## FeCl3 [Fddd, No. 70]
r²SCAN+U+rVV10 results
formation enthalpy: -1.05 eV atom⁻¹
expt.: FeCl3 (R-3): formation enthalpy = -399 kJ/mol (298 K)